DFT results

Within LDA, Ga₂SnTe (space group I-42d) is found to have an elastic constant C44 of 33.77 GPa, a Poisson's ratio (Hill average) of 0.263, a longitudinal speed of sound in a polycrystal of 3.853 km/s, a transverse speed of sound in a polycrystal of 2.185 km/s and an elastic Debye temperature of 236.6 K.
AlTe (space group R-3m) (under biaxial strain of +1.5% in the (0001) plane) was studied in r2SCAN+D3(BJ), where its energy relative to the unstrained cell equals 3.824 meV/atom and its mean in-plane stress, positive in tension equals 1.275 GPa.
ordered In₀.₈Al₀.₂As (space group R3m) was studied in PBEsol (remark: without LO-TO splitting), where its top optical phonon equals 349 cm-1.
S₃SeSnV (space group P3m1) was studied in rVV10, where its net moment equals 0.18 μB/atom.
Cd₂Hg₂S₅Zn (space group I-4m2) was studied in PBEsol0, where its bulk modulus equals 69 GPa.
Within r2SCAN, As₂Ca₃P (space group P-62m) is found to have a lattice constant a of 7.780 Å, a lattice constant c of 5.848 Å, a density of 3.262 g/cm³, a mean distance to the nearest neighbour of 2.705 Å and a mean distance from Ca to its 6 nearest neighbours of 2.992 Å.
Within PBEsol, ClF₂Na₃ (space group P-3m1) is found to have an elastic constant C33 of 61.66 GPa, an elastic constant C44 of 26.77 GPa, a Poisson's ratio (Hill average) of 0.248, a longitudinal speed of sound in a polycrystal of 5.170 km/s, a transverse speed of sound in a polycrystal of 2.992 km/s and an elastic Debye temperature of 397.9 K.
Within PBEsol, AlHfTi₆ (space group P-6m2) is found to have a density of states within about 0.4 eV of the Fermi level of 1.122 states/eV per atom, a shear modulus (Hill average) of 43.62 GPa, a Young's modulus (Hill average) of 116.3 GPa, a highest zone-centre vibration of the computed cell of 285.3 cm⁻¹, an energy of mixing from Ti3Al and Ti3Hf in the P63/mmc structure of 63.71 meV/atom and a Poisson's ratio (Hill average) of 0.333.